DFT results

## fluorite-type LuH2 (space group No. 225), (111) in-plane biaxial strain of +1%, no out-of-plane cell relaxation
r2SCAN results
lowest zone-center optical phonon frequency (negative if imaginary): 985.7 1/cm